Calculated properties

With RPBE + defect scattering theory, we obtain for the point defect Hᵢ in cobalt disilicide (CoSi₂) (space group Fm3̄m, cubic) (remark: not checked against measurements) a residual resistivity in the dilute limit of 1.28 μΩ cm per at.%.

With LAK + Boltzmann transport with a constant relaxation time, we obtain for Cu3Au-type PtCu₃ (r2SCAN lattice parameters and atomic positions) (remark: the same calculation in r2SCAN missed its lab check on Hall coefficients for a constant mean free path; the mean Hall coefficient's sign depends on the scattering that is assumed) an ordinary weak-field Hall coefficient at 295 K (negative if electron-like) of -0.497 ×10⁻¹⁰ m³/C.